In₂AsSb (P4̄m2) was studied in DFT (LDA), where its bulk modulus equals 52 GPa.
LaSb₂FeO₆ (R3) was studied in PET-OMat-S (machine-learned potential) (remark: doubtful: it relaxed to a cell whose proportions differ from the given one's by over 8%), where its bulk modulus equals 61 GPa.
When SnO2 (P42/mnm) is measured, the bulk modulus is 205 GPa. fluorite-type tin dioxide was studied in DFT-r2SCAN, where its bulk modulus equals 226 GPa.
Within MACE-MPA-0 (machine-learned potential), AlGaSb₂ (F4̄3m) is found to have a bulk modulus of 52 GPa.